Calculated properties

The (110) face of Al4CuRh5 [P4/mmm] (8.4 Å thick film) was studied in r2SCAN, where its density of states within about 0.2 eV of the Fermi level equals 0.503 states/eV per atom. The (11-20) surface of BaScIrO6 [P312] (10.6 Å film) was studied in r2SCAN, where its ionization energy equals 5.72 eV. A neutral H interstitial in Nb5Mo4Al [P4/mmm] (40-atom cell) was studied in HSE06, where its density of states within about 0.4 eV of the Fermi level equals 0.467 states/eV per atom. The (001) face of AgBa4Ge [C2/c] (6.2 Å thick film) was studied in PBEsol, where its surface energy equals 0.27 J/m2. A sheet of S4SnV [C2/m] (1L nanosheet) was studied in HISS (remark: doubtful), where its electron affinity equals 6.19 eV. Within HSEsol, the (110) face of AsU [Pm-3m] (14.6 Å thick film) is found to have a work function of 3.86 eV. Within PET-OMat-S (machine-learned potential), a substitutional Ti impurity at the In site (Ti_In) in AsHgInSe [R3m] (1 in every 7 substituted) is found to have a substitution energy of -0.24 eV. The (11-20) surface of YScPd2Ga2 [P-3m1] (6.6 Å film) was studied in vdW-DF3-opt1, where its work function equals 4.13 eV.